| Formula | Symmetry | System | Method | Result |
|---|---|---|---|---|
| Cs2TeCl4I2 | #139 | pressure: 4.5 GPa | AM05 | calculated minimum direct energy gap 1.703 eV |
| Cu2LiY3 | #123 | - | DFT-HSE06 | lowest Γ-point phonon frequency excluding acoustic modes (imaginary reported as negative) 64.68 cm-1 |